Q: What does DFT (r2SCAN) give for a recoiling Sb atom in Sb2Te3 (tetradymite structure, bonded to 6 Te, 140-atom cell at 0 K, at r2SCAN+rVV10's lattice, kicked about 3° off [0001], 53° from pointing at a bonded neighbour, on a line that passes 2.2 Å from the Te atom 4.8 Å ahead, one trajectory after a recoil of 4.38 eV) (remark: not checked against measurements)?
A: The energy stored in the relaxed damage is 1.10 eV.

Task: estimate the DFT (r2SCAN) result for a lattice In atom given an initial recoil energy in InP [F-43m] (15.7 eV PKA bonded to 4 P, 144-atom supercell, 0 K, recoil along [0.27 -0.77 1], 48° from the direction to a bonded neighbor, impact parameter 1.0 Å relative to the In atom 4.0 Å ahead, single trajectory) (remark: not checked against measurements).
Answer: energy stored in the relaxed damage 5.48 eV

Q: What does RPBE on r2SCAN geometries give for a lattice O atom given an initial recoil energy in HfO2 (monoclinic baddeleyite structure with a < b < c and β = 99°, knocked-on atom with 3 bonded Hf neighbours, 192-atom cell, 0 K, initial velocity along [0.28 -0.91 -1], 45° from aiming at a bonded neighbour, path missing the O atom 2.5 Å ahead by 0.3 Å, single trajectory after a 39.1 eV recoil) (remark: not checked against measurements)?
A: The energy stored in the relaxed damage is 4.93 eV.

Task: estimate the r2SCAN molecular dynamics result for a lattice O atom given an initial recoil energy in ZnGaInO4 (layered, Ga/Zn-ordered structure, axes b < a < c, bonded to 3 In and 1 Zn, 182-atom cell at 0 K, kicked along [-0.74 1 -0.52], 51° from pointing at a bonded neighbour, on a line that passes 0.7 Å from the Ga atom 3.8 Å ahead) (remark: not checked against measurements; may depend on the k-points and the cell's size).
Answer: energy stored in the relaxed damage (after a recoil of 17.2 eV) 5.89 eV